## Zr5TiPd10 (I4mm)
PET-OMat-S (machine-learned potential) results
remark: doubtful: the cell and its end members may not have kept one structure
mixing enthalpy with respect to P4/mmm Ti₃Pd₅ and P4/mmm Zr₃Pd₅: 5.101 meV/atom